DFT results

DFT (PBEsol) predicts that Ta self-diffusion along the Σ11 (332)[1-10] symmetric tilt grain boundary in bcc Ta (remark: the same calculation in r2SCAN missed its lab check) has an energy barrier for tantalum-vacancy migration parallel to [1-10] of 1.14 eV, an energy barrier for tantalum-vacancy migration parallel to [11-3] of 0.55 eV, a Ta self-interstitial E$_{m}$ ∥ [1-10] of 0.66 eV and a Ta self-interstitial E$_{m}$ ∥ [11-3] of 0.73 eV.